Task: estimate the PET-MAD-S 1.6 (machine-learned potential) result for Na2Nb3S6 [R32, #155] (uniaxial [0001] strain of +2%).
Answer: elastic strain energy 2.274 meV atom⁻¹ and axial stress under uniaxial loading (tensile positive) 1.809 GPa

Task: estimate the GW (G₀W₀@PBE) result for Al2PAs [P3m1] (-1.6% uniaxial strain along [0001]).
Answer: calculated direct band gap 2.669 eV